First-principles data

## RuWO4 (P-42_1m, No. 113), +3% biaxial strain in the (001) plane
PBEsol results
unit-cell edge length a: 4.901 Å
lattice parameter c: 5.511 Å
density ρ: 8.753 g/cc
mean nearest-neighbour (NN) spacing: 1.960 Å
minimum first-shell distance around O: 1.908 Å
maximum first-shell O–neighbour separation r_max: 2.082 Å

## PdCo3K2O6 (C2/m, No. 12)
PBE+U results
unit-cell edge length a: 10.57 Å
b-axis length: 6.090 Å
lattice parameter c: 7.111 Å
conventional unit cell angle β: 119.6 degrees